Calculated properties

TlYS2 [R-3m]
functional: DFT-r2SCAN
calculated lowest direct band-gap energy E_dir: 2.959 eV

tetragonal Si₂GeSn [P4̄m2], -0.5% biaxial strain in the (001) plane
functional: DFT-PBEsol
remark: doubtful: the gap is so narrow that the bands may be crossed or inverted
calculated lowest direct band-gap energy E_dir: 0.184 eV

InBN2 [P-4m2]
functional: GW (G0W0 from PBE)
calculated lowest direct band-gap energy E_dir: 1.544 eV

AlBN2 [P-4m2]
functional: WC
calculated lowest direct band-gap energy E_dir: 2.972 eV